Crystal & Space group & Case & Theory & Remark & Result \\
\hline
tantalum diboride & I4$_{1}$/amd & (100) face, 4.8 Å thin film & r2SCAN+rVV10 & - & surface energy 3.08 J/m2 \\
CN$_{5}$Nb$_{5}$W & Cm & neutral vacant N site (site 5 of 5), 36-atom simulation cell, with respect to the elemental phases & r2SCAN+SOC & doubtful: it includes the strain energy of another functional's geometry & formation energy 2.93 eV \\
In$_{4}$AlAs$_{4}$Sb & I-4m2 & neutral Al-on-As antisite (Al$_\text{As}$) (next to 4 In), pure-element reservoirs, 30-atom supercell & SG4 & doubtful: it includes the strain energy of another functional's geometry & formation energy 2.28 eV \\
Ruddlesden–Popper NaPrTiO$_{4}$ & - & (100) face, 3.7 Å thin film & r²SCAN & - & largest spin moment on one atom 1.873 μB \\
zinc molybdate & C2/m & Cl on the O site (Cl$_\text{O}$) (site 3 of 5), 1/16 substitution & BEEF-vdW & - & net spin moment of the cell 1.003 μB; largest spin moment on one atom 0.768 μB \\
VNiGe & P2$_{1}$/m & - & r²SCAN & - & volume 12.5 Å³/atom \\
Ta3Nb4Rh & - & (110) film, about 9 Å thick, with V for the outermost Nb & HSE & - & calculated band gap 0.00 eV \\
Ni$_{4}$AgAl$_{5}$ & P4/mmm & (110) face, 8.1 Å thin film & BEEF-vdW & - & work function 4.83 eV \\
IrB & Pnma & (100) surface, 11.5 Å film & HSE & - & work function 4.65 eV \\
IrSbP & P21/c & (010) surface, 9.3 Å film & sX-LDA & - & calculated band gap 0.00 eV \\
TeO3 & R-3c & Pt substituting for Te, 1 in 8 & r²SCAN & - & net spin moment of the cell 2 μB; largest spin moment on one atom 0.517 μB \\
LaSc$_{2}$Zn & P4/mmm & Zr on the Sc site (Zr$_\text{Sc}$), 1/16 substitution & r2SCAN+SOC & doubtful: it includes the strain energy of another functional's geometry & substitution energy 0.30 eV \\
AuAgIn & I4mm & (110) face, 4.5 Å thin film & GGA-PBEsol & - & work function 4.29 eV \\
Ag$_{2}$NiGaF$_{8}$ & Cmmm & - & r²SCAN & - & lattice constant a 7.116 Å; lattice constant b 7.456 Å; lattice constant c 6.107 Å; density 5.085 g/cm³; mean distance to the nearest neighbour 1.955 Å; shortest distance between two atoms 1.883 Å \\
CrGe$_{2}$F$_{6}$ & P-1 & 2D sheet, 1 monolayer & BEEF-vdW & doubtful & electron effective mass 4.62 m_e \\
1T-vanadium disulfide & - & Ag on the vanadium site (Ag$_\text{V}$), 1/9 substitution & rVV10 & - & density of states within about 0.4 eV of the Fermi level 0.690 states/eV per atom; spin polarisation near the Fermi level 28.01 %; net spin moment of the cell 5.931 μB; largest spin moment on one atom 0.909 μB \\